At the r2SCAN+rVV10 level, a polar o-phase (Pca21) HfO₂ (011) film with 8 layers of metal ions and vacuum on both sides (polar axis c, with 3 NH3 taken up on each face per 37 Å² cell) (remark: not checked against measurements) shows a parent-crystal ΔE vs. bulk monoclinic (P21/c) of 44.8 meV per cation.